Ba₂InSr (P4/mmm, tetragonal) by r2SCAN meta-GGA -> mean net atomic charge of Ba from Bader analysis 0.92 e, mean net atomic charge of Sr from Bader analysis -0.19 e, mean net atomic charge of In from Bader analysis -1.66 e
Ge₁₂P₃Si₁₆Zn (P1, triclinic) by r2SCAN meta-GGA -> mean net atomic charge of Zn from Bader analysis 0.40 e, mean net atomic charge of Ge from Bader analysis -0.14 e, mean net atomic charge of Si from Bader analysis 0.25 e, mean net atomic charge of P from Bader analysis -0.90 e
MgZr5 (P-62m) by r2SCAN meta-GGA -> mean net atomic charge of Mg from Bader analysis 1.41 e, mean net atomic charge of Zr from Bader analysis -0.28 e
europium hydride bromide (P4/nmm, tetragonal) by r2SCAN meta-GGA -> mean net atomic charge of Eu from Bader analysis 1.49 e, mean net atomic charge of H from Bader analysis -0.70 e, mean net atomic charge of Br from Bader analysis -0.78 e
PRh₂Sr₂ (C2/c, monoclinic) by r2SCAN meta-GGA -> mean net atomic charge of Sr from Bader analysis 1.29 e, mean net atomic charge of Rh from Bader analysis -0.98 e, mean net atomic charge of P from Bader analysis -0.61 e
Y2Nb4In3C3 (C2/c) by r2SCAN meta-GGA -> mean net atomic charge of Y from Bader analysis 1.67 e, mean net atomic charge of Nb from Bader analysis 1.22 e, mean net atomic charge of In from Bader analysis -0.80 e, mean net atomic charge of C from Bader analysis -1.94 e
CsTl3F6 (P21/c) by r2SCAN meta-GGA -> mean net atomic charge of Cs from Bader analysis 0.92 e, mean net atomic charge of Tl from Bader analysis 1.21 e, mean net atomic charge of F from Bader analysis -0.76 e
lanthanum gallate (I4/mcm, tetragonal) by r2SCAN meta-GGA -> mean net atomic charge of La from Bader analysis 2.16 e, mean net atomic charge of Ga from Bader analysis 2.01 e, mean net atomic charge of O from Bader analysis -1.39 e
Ge₂Pd₂Yb (I4/mmm, tetragonal) by r2SCAN meta-GGA -> mean net atomic charge of Yb from Bader analysis 1.51 e, mean net atomic charge of Pd from Bader analysis -0.59 e, mean net atomic charge of Ge from Bader analysis -0.17 e
OsSbS (P21/c) by r2SCAN meta-GGA -> mean net atomic charge of Os from Bader analysis 0.05 e, mean net atomic charge of Sb from Bader analysis 0.56 e, mean net atomic charge of S from Bader analysis -0.61 e
AgO₁₂Ru₃ (R3c, rhombohedral) by r2SCAN meta-GGA -> mean net atomic charge of Ag from Bader analysis 1.00 e, mean net atomic charge of Ru from Bader analysis 2.37 e, mean net atomic charge of O from Bader analysis -0.68 e
Co₃Sc₄Zn (P4/mmm, tetragonal) by r2SCAN meta-GGA -> mean net atomic charge of Sc from Bader analysis 1.44 e, mean net atomic charge of Co from Bader analysis -1.48 e, mean net atomic charge of Zn from Bader analysis -1.29 e
C₂₂H₁₈CuEr₂N₂O₁₈ (P-1, triclinic) by r2SCAN+rVV10 -> mean net atomic charge of N from Bader analysis -1.33 e, mean net atomic charge of H from Bader analysis 0.22 e, mean net atomic charge of Er from Bader analysis 2.30 e, mean net atomic charge of Cu from Bader analysis 1.21 e, mean net atomic charge of C from Bader analysis 0.72 e, mean net atomic charge of O from Bader analysis -1.27 e
AsClHg₂P₂ (C2/c, monoclinic) by r2SCAN meta-GGA -> mean net atomic charge of Hg from Bader analysis 0.37 e, mean net atomic charge of As from Bader analysis 0.11 e, mean net atomic charge of P from Bader analysis -0.08 e, mean net atomic charge of Cl from Bader analysis -0.68 e
natrochalcite-type Co₂H₃Mo₂NaO₁₀ by r2SCAN+U -> mean net atomic charge of Na from Bader analysis 0.91 e, mean net atomic charge of Co from Bader analysis 1.46 e, mean net atomic charge of Mo from Bader analysis 2.75 e, mean net atomic charge of O from Bader analysis -1.12 e, mean net atomic charge of H from Bader analysis 0.64 e
InNiY (P-62m, hexagonal) by r2SCAN meta-GGA -> mean net atomic charge of Y from Bader analysis 1.59 e, mean net atomic charge of Ni from Bader analysis -1.15 e, mean net atomic charge of In from Bader analysis -0.44 e
Ti6Co2Ir (Immm) by r2SCAN meta-GGA -> mean net atomic charge of Ti from Bader analysis 1.08 e, mean net atomic charge of Co from Bader analysis -1.79 e, mean net atomic charge of Ir from Bader analysis -2.92 e
Ag₂AuBa₅ (C2/c, monoclinic) by r2SCAN meta-GGA -> mean net atomic charge of Ba from Bader analysis 0.97 e, mean net atomic charge of Ag from Bader analysis -1.62 e, mean net atomic charge of Au from Bader analysis -1.60 e
B₃Pt₅Rh (C2/m, monoclinic) by r2SCAN meta-GGA -> mean net atomic charge of Rh from Bader analysis 0.01 e, mean net atomic charge of Pt from Bader analysis -0.23 e, mean net atomic charge of B from Bader analysis 0.37 e
C₄H₁₁NO₂ (P2₁/c, monoclinic) by r2SCAN+rVV10 -> mean net atomic charge of C from Bader analysis 0.35 e, mean net atomic charge of H from Bader analysis 0.20 e, mean net atomic charge of O from Bader analysis -1.22 e, mean net atomic charge of N from Bader analysis -1.14 e
V2NiAl (P4/mmm) by r2SCAN meta-GGA -> mean net atomic charge of V from Bader analysis 0.46 e, mean net atomic charge of Ni from Bader analysis -1.70 e, mean net atomic charge of Al from Bader analysis 0.78 e
C₂₀H₁₂Cl₂N₂Pd (P-1, triclinic) by r2SCAN+rVV10 -> mean net atomic charge of N from Bader analysis -1.24 e, mean net atomic charge of H from Bader analysis 0.09 e, mean net atomic charge of Pd from Bader analysis 0.77 e, mean net atomic charge of C from Bader analysis 0.09 e, mean net atomic charge of Cl from Bader analysis -0.58 e
FeGa₁₀La₂ (I4/mmm, tetragonal) by r2SCAN meta-GGA -> mean net atomic charge of La from Bader analysis 1.45 e, mean net atomic charge of Fe from Bader analysis -0.12 e, mean net atomic charge of Ga from Bader analysis -0.28 e
MoPd4Pt3 (Pmmn) by r2SCAN meta-GGA -> mean net atomic charge of Mo from Bader analysis 1.27 e, mean net atomic charge of Pd from Bader analysis -0.06 e, mean net atomic charge of Pt from Bader analysis -0.34 e